DFT results

1. BaGa2Sb2O7 (R32, no. 155): r2SCAN electron effective mass in the ab plane 0.65 m₀, conduction-band effective mass along c 41 m₀
2. CsNaRuBr6 (C2, no. 5): r2SCAN+rVV10 shifted to the HSE06 gap long-wavelength index of refraction 1.94, clamped-ion dielectric permittivity ε(∞) 3.77, RI at 589 nm 2.15, double refraction at long wavelengths 0.083, birefringence at 589 nm 0.242, direct optical absorption onset E_onset at 1 μm⁻¹ 1.80 eV
3. Sc4Ni3C5 (C2/m, no. 12): r2SCAN occupation n_3d per Sc atom 1.8, Sc 3d-band center vs. E_F (occupied states) -2.62 eV, occupation n_3d per Ni atom 8.7, Ni 3d-band center vs. E_F (occupied states) -2.40 eV, occupation n_2p per C atom 3.4, C 2p-band center vs. E_F (occupied states) -5.01 eV
4. KYCdCl6 (P-31c): r2SCAN+rVV10 shifted to the HSE06 gap direct optical absorption onset E_onset at 1 μm⁻¹ 5.82 eV, calculated onset–gap separation (E_onset − E_gap) 0.04 eV, direct optical absorption onset E_onset at 10 μm⁻¹ 6.20 eV, coefficient of direct absorption for 589 nm light 0.00 per μm, ideal PCE at 0.5 μm absorber thickness (direct transitions only) 0.0 %